Q: What does ωB97M-V//ωB97X-D3(BJ) give for the homogeneous gas reaction in which BBr3 and SiH2Cl2 swap ligands to yield BBr2Cl and SiH2BrCl (remark: not checked against measurements)?
A: The activation enthalpy at 298 K (from separated reactants, singlet path) is 104.5 kJ/mol.

Task: estimate the PBE0-D3(BJ)//ωB97X-D3(BJ) result for the homogeneous gas reaction in which MoOCl3 and SiH2I2 swap ligands to yield MoOCl2I and SiH2ClI (remark: not checked against measurements).
Answer: activation enthalpy at 298 K (from separated reactants, doublet path) 12.5 kJ/mol

Q: What does CCSD(T)//PBE0-D3(BJ) give for the gas-phase reaction GaMe2(OiPr) + H2O → GaMe2(OH) + iPrOH (remark: not checked against measurements; the saddle lies below the separated products; the reactants first form a complex; the barrier from the reactants' complex may be much higher)?
A: The activation enthalpy at 298 K (one step, from separated reactants) is -36.3 kJ/mol.

Q: What does ωB97M(2)//PBE0-D3(BJ) give for the gas-phase reaction SiH2Cl2 + NH3 → SiHCl2(NH2) + H2 (remark: not checked against measurements; the barrier from the reactants' complex may be much higher)?
A: The activation enthalpy at 298 K (one step, from separated reactants) is 151.5 kJ/mol.